Computed values

PuPbRb2S4 (space group P2/m) by r²SCAN+rVV10 -> net spin moment 0.00 μ_B/atom